Computed values

compound	symmetry	method	remark	result
CuGa2Te4	I-42m	PET-OMAD-S (machine-learned potential)	-	Hill shear modulus 15.19 GPa; aggregate Young's modulus Y (VRH) 39.88 GPa; second-order elastic constant C11 52.61 GPa; second-order elastic constant C12 30.56 GPa; second-order elastic constant C13 28.17 GPa; second-order elastic constant C33 42.55 GPa
CaBiSbO6	P312	MACE-MPA-0 (machine-learned potential)	-	Hill shear modulus 43.70 GPa; aggregate Young's modulus Y (VRH) 113.1 GPa; maximum phonon frequency at Γ (simulation cell) 601.3 1/cm; mixing energy relative to CaBi2O6 and CaSb2O6 in the P-31m structure 7.219 meV atom⁻¹; polycrystalline Poisson's ratio ν (Hill average) 0.294; longitudinal acoustic velocity (polycrystalline average) 5.042 km/s
Cd4HgS3Se2	R3m	PET-MAD-S 1.6 (machine-learned potential)	-	Hill shear modulus 14.43 GPa; aggregate Young's modulus Y (VRH) 39.74 GPa; second-order elastic constant C11 78.30 GPa; second-order elastic constant C12 44.29 GPa; second-order elastic constant C13 38.52 GPa; second-order elastic constant C33 83.23 GPa
NiAg2Cu4	I4mm	EAM (force field)	doubtful: it relaxed to a cell whose proportions differ from the given one's by over 8%	Hill shear modulus 31.00 GPa; aggregate Young's modulus Y (VRH) 85.06 GPa; second-order elastic constant C11 140.0 GPa; second-order elastic constant C12 74.88 GPa; second-order elastic constant C13 115.2 GPa; second-order elastic constant C33 153.4 GPa
TaNbCoSi2	Imm2	PET-OMat-S (machine-learned potential)	-	Hill shear modulus 127.2 GPa; aggregate Young's modulus Y (VRH) 317.2 GPa; mixing energy relative to Nb2CoSi2 and Ta2CoSi2 in the Immm structure -1.637 meV atom⁻¹; polycrystalline Poisson's ratio ν (Hill average) 0.247; longitudinal acoustic velocity (polycrystalline average) 6.452 km/s; speed of sound (shear waves, polycrystal) 3.739 km/s
Rh4As4TeSe3	R3	HSE	-	Hill shear modulus 94.34 GPa; aggregate Young's modulus Y (VRH) 232.8 GPa; mixing energy relative to RhAsTe and RhAsSe in the P213 structure 20.20 meV atom⁻¹; polycrystalline Poisson's ratio ν (Hill average) 0.234; longitudinal acoustic velocity (polycrystalline average) 5.723 km/s; speed of sound (shear waves, polycrystal) 3.372 km/s
BaLaAu4	P6/mmm	MACE-MPA-0 (machine-learned potential)	-	Hill shear modulus 12.85 GPa; aggregate Young's modulus Y (VRH) 35.47 GPa; second-order elastic constant C11 83.71 GPa; second-order elastic constant C12 68.71 GPa; second-order elastic constant C13 27.76 GPa; second-order elastic constant C33 57.19 GPa
BaLaS2F	P4/nmm	PET-MAD-S 1.6 (machine-learned potential)	-	Hill shear modulus 20.47 GPa; aggregate Young's modulus Y (VRH) 54.16 GPa; second-order elastic constant C11 94.86 GPa; second-order elastic constant C12 36.37 GPa; second-order elastic constant C13 34.13 GPa; second-order elastic constant C33 67.01 GPa